DFT results

* reaction Ru(PF3)5(g) + 5/3 O3(g) → Ru(s) + 5 POF3(g): ωB97M-V with measured sublimation enthalpies (remark: this method missed its lab check) reaction enthalpy at 298 K -15.53 eV